a 4-atom Bi cluster on 4H-SiC(0001), with one H on each top Si atom, lowest form found, unreacted with the surface | r2SCAN+rVV10 (remark: this method missed its lab check) | average energy per atom needed to remove all atoms of the cluster from the surface to vacuum as free atoms 2.07 eV | fragmentation energy into adsorbed clusters of 2 and 2 atoms 3.31 eV
ordered Hf0.5Zr0.5O2 in Pc, Ga replacing Hf adjacent to an O monovacancy (Ga_Hf–V_O), on the O site with 2 Hf + 1 Zr neighbours at a mean 2.11 Å, net spin 0 μB at charge +1 and 1 μB at charge 0, in a metastable form at charge +1 | r2SCAN (remark: one charge is never the lowest (negative U)) | total mass-weighted distortion ΔQ (+1/0) 3.62 amu^½ Å | maximum displacement of any atom between the q = +1 and q = 0 geometries 0.29 Å
Hf0.5Zr0.5O2 (orthorhombic, (100) orientation) on SiO2 (amorphous), O atom (bonded to 2 Hf at 2.01 to 2.28 Å and 1 Zr at 2.09 Å; 3.2 Å from the defect's centre; 2.9 Å into the orthorhombic Hf0.5Zr0.5O2 from the interface) at an O vacancy (charge -2; 4.5 Å into the orthorhombic Hf0.5Zr0.5O2 from the interface) in a stack | PBEsol ΔSCF on HSE06 geometries (remark: atoms' shifts narrowly missed their lab check; one small model of the interface; the alloy is an ordered stand-in) | O 1s core-level shift relative to the same atom in the defect-free structure -0.24 eV | O 1s initial-state shift referenced to the same atom without the defect -0.13 eV | core-hole screening contribution to the O 1s shift with respect to the same atom in the absence of the defect -0.11 eV
initially bare Ru(10-10), after adsorbing 13.1 S per nm², 0.92 nm² cell | RPBE//r2SCAN+rVV10 (remark: a rebuilt layer, which a real surface needn't reach; r2SCAN+rVV10 missed its lab check on level shifts; r2SCAN+rVV10's magnetism here may be an artefact) | φ 5.13 eV | ΔΦ relative to the unmodified surface 0.56 eV
In-Ga-Zn oxide (amorphous, 1:3:2 metal atomic ratio), O atom (neighbours Ga at 1.78 Å (which has 4 O), In at 2.04 Å (5 O), In at 2.13 Å (5 O)), defect-free, quenched sample 8 | LAK ΔSCF on r2SCAN geometries (remark: not checked against measurements; a learned potential made the glass) | O 1s chemical shift in binding energy, referenced to the average of all O sites in the defect-free film -0.45 eV
hydroxylated anatase TiO2(001), with 4.7 terminal OH per nm², F atom (bonded to Ti of the surface; one of 2 alike) of reacted XeF2 (split into Xe (with no bond to the surface) and 2 × F (on Ti)), coverage 0.78 per nm² | HSE06 ΔSCF on r2SCAN+rVV10 geometries (remark: not checked against measurements; the real surface's full reconstruction is left out; other products may be lower) | F 1s core-level shift (CLS) from the line of F bound to Xe in gas-phase XeF2 -1.80 eV
interstitial Ag impurity in hydrogenated silicon carbonitride dielectric (amorphous SiCN:H, [H] = 39 at.%), charge 0, mean over cells | PBEsol on r2SCAN geometries (remark: not checked against measurements; the glass is a bond-switching model) | ΔE‡ for 10 Å migration from the lowest-energy site 0.61 eV
monoclinic hafnium oxide, Ti replacing Hf adjacent to a H interstitial (Ti_Hf–H_i), charge 0, C1 symmetry | r2SCAN | length of the defect's H-O bond 0.985 Å | H···O distance from the defect H atom to the nearest acceptor it points toward 1.802 Å | net spin magnetic moment 1 Bohr magnetons
In-Ga-Zn oxide (amorphous, 3:2:1 metal atomic ratio), O atom (neighbours In at 2.07 Å (which has 6 O), In at 2.16 Å (6 O), In at 2.18 Å (6 O); 2.43 Å from the defect) at an O vacancy holding one H (charge -1; as H on metal; the missing O was bonded to 2 In and 1 Ga; nearest metals Ga at 1.7 Å, In at 1.8 Å, In at 2.2 Å, Ga at 3.1 Å and Ga at 3.4 Å) | HSE06 ΔSCF on r2SCAN geometries (remark: not checked against measurements; a learned potential made the glass; it may ionize in a larger cell; metals trap two of the electrons, and in HSE06 such forms are almost never as stable as charge +1; without the cell's charged background, about 0.2 eV higher per unit of positive charge) | O 1s chemical shift in binding energy, referenced to the average of all O sites in the defect-free film -0.92 eV
Ga interstitial near the amorphous Al2O3/amorphous InGa3Zn2O8 interface, 1.3 Å into the amorphous InGa3Zn2O8 from interface 1, bonded to 4 O at charge +3, bonded to 1 Ga + 3 O at charge +1, Fermi level at the VBM of amorphous InGa3Zn2O8, against α-Ga | HISS (remark: one site in one model; includes a wider rearrangement of the stack; the defect moves or rebonds away from this site; not converged with the cell's size; an unsure charge correction; a hybrid's energy for a metal is a doubtful reference; not checked against measurements) | formation energy, charge state +3 -11.77 eV | formation energy, charge state +2 -6.56 eV | formation energy, charge state +1 -3.73 eV
Cl on O's site in amorphous Ga-Zn oxide (Ga:Zn = 1:1), charge -1, as a chloride ion, with two electrons trapped near it, with Cl bonded to Zn at 2.52 Å, Zn at 2.72 Å | r2SCAN (remark: a learned potential made the glass; in a larger cell the conduction band may take its electrons; the ion has left its site, so it's more like an interstitial near a neutral vacancy) | maximum harmonic wavenumber ν̃_max of the defect atoms, host held fixed 217 cm^-1 | Bader partial charge on that chlorine -0.72 e
isolated Hf adatom at the B-type step (triangular microfacet) on Ag(111) | PBEsol (remark: the same calculation in r2SCAN+rVV10 missed its lab check on metal adatoms; the adatom is metastable, as it's lower once it enters or rearranges the surface) | adatom adsorption energy at the lower step edge, referenced to the isolated atom (negative if bound) -5.035 eV
slab model of the orthorhombic Pca21 ZrO2 (001) surface (free-standing, 6 cation layers), polar axis c, 1×2 cell, with 2 × (OH⁻ added on the positive face and H⁺ added on the negative face), doped with 2 Sc for Zr and 1 O vacancy per 53 Å² cell, dopants in the outermost cation layer at the polarization's negative face | PBEsol on r2SCAN+rVV10 geometries (remark: the same calculation in r2SCAN+rVV10 missed its lab check; the doped film is only metastable with the dopants in the middle; includes a lasting rearrangement of the host with the dopants in the middle; includes a rearrangement of a face with the dopants in the middle) | segregation energy from the film center, negative if favorable -0.320 eV per Sc
amorphous In-Ga mixed oxide with a molar In-to-Ga ratio of 3:1, O atom (bonded to 2 In and 1 Ga; 3.14 Å from the defect) at an O vacancy (charge +2; the missing O was bonded to 3 In; nearest metals In at 2.4 Å, In at 2.6 Å, In at 2.8 Å, In at 2.8 Å and Ga at 2.9 Å) | LAK on r2SCAN geometries (remark: such values missed their lab check; a learned potential made the glass) | electric quadrupole coupling constant C_Q of the O-17 nucleus 5.86 MHz
In-Ga-Zn oxide (amorphous, 1:4:1 metal atomic ratio), Ga atom (bonded to 4 O; 3.26 Å from the defect) at interstitial H (charge +1; as a hydroxyl; nearest metals Ga at 2.3 Å, Ga at 2.6 Å, In at 2.7 Å, Zn at 3.0 Å and Ga at 3.2 Å) | LAK on r2SCAN geometries (remark: such values missed their lab check; a learned potential made the glass) | ⁷¹Ga quadrupolar coupling constant C_Q 12.1 MHz
(101) face of α-cristobalite (SiO2) bearing 4.9 single silanols (≡Si–OH) per square nanometre, reaction Y-O-H* + LaCp3 → Y-O-La(C5H5)2* + CpH (next cycle's ligand exchange; following O-H* + YCp3 → O-Y(C5H5)2* + CpH and then O-Y(C5H5)2* + H2O → O-Y(C5H5)(OH)* + CpH and then O-Y(C5H5)(OH)* + H2O → O-Y(OH)2* + CpH; the grafted Y is bonded to three O and one OH of the surface), 1.63 nm² cell | transition-state theory on r2SCAN+rVV10 (remark: this method missed its lab check on barriers; a surface group had already gained or lost an atom, unlike in the equation; the products lie above the transition state; the starting fragment isn't quite the equation's) | log10 k for the surface reaction of the adsorbed reactant (k in s⁻¹, 100 °C) -1.9 | log10 k for the surface reaction of the adsorbed reactant (k in s⁻¹, 200 °C) 1.1 | log10 k for the surface reaction of the adsorbed reactant (k in s⁻¹, 300 °C) 3.0 | log10 k for the surface reaction of the adsorbed reactant (k in s⁻¹, 400 °C) 4.4